{"compound": "Cu₅YLa₄ (110) surface", "space_group": "P4/mmm, No. 123", "system": "d_slab = 10.0 Å", "method": "r2SCAN meta-GGA", "γ_surf [J m-2]": 0.84}
{"compound": "NiVGe", "space_group": "P6₃mc, No. 186", "system": "substitutional Cr impurity at the vanadium site (Cr_V), 1 of 12 replaced", "method": "PBEsol+DMFT", "largest local d moment surviving at long times in the paramagnet [μ_B]": 2.688, "max. d-shell μ_inst [μ_B]": 3.139}
{"compound": "6H-BaFeO3", "space_group": "P63/mmc", "method": "vdW-DF", "electronic density of states near the Fermi level (within about 0.4 eV) [states/eV per atom]": 0.238, "spin polarisation in the vicinity of the Fermi level [%]": -78.94, "maximum site-projected spin moment [μ_B]": 3.548}
{"compound": "GaRuSr₄O₈", "space_group": "Cmmm, No. 65", "method": "r2SCAN meta-GGA", "remark": "not the ground state", "cell length a [Å]": 5.528, "length of lattice vector b [Å]": 12.47, "c [Å]": 5.527}
{"compound": "Zr₂BTe", "space_group": "P6₃/mmc, No. 194", "system": "neutral vacant Te site (Va_Te), 32 atoms per supercell, pure elements as reference", "method": "PET-OMat-S (machine-learned potential)", "formation energy E_f [eV]": 3.11}
{"compound": "CdK₂SbH", "space_group": "P2₁/m, No. 11", "method": "AM05", "calculated band gap [eV]": 0.97}
{"compound": "GaSc₃O", "space_group": "Cmcm, No. 63", "method": "GAM", "remark": "doubtful: it includes the strain energy of another functional's geometry", "E_f [eV per atom]": -1.28}
{"compound": "NiCo₂Rb₂S₄", "space_group": "Fmmm, No. 69", "method": "r2SCAN meta-GGA", "magnetic moment per atom [μB/atom]": 0.22}